Calculated properties

formula  case  theory  remark  result
interfacial C occupying the N site at the Pt(001)/GaN(0001) contact  0.71×10¹⁴ atoms/cm²  r²SCAN  the reference site may not be converged; an idealized interface; this method failed its lab check on Si and Ge  E$_{seg}$ (relative to bulk GaN) -0.66 eV
B in place of Ge at the interface of Y3Ge5(0001) on Ge(111)  1.2×10¹⁴ per cm²  r²SCAN  the reference site may not be converged; an idealized interface; this method failed its lab check  interface segregation energy E$_{seg}$ with respect to bulk Ge -0.37 eV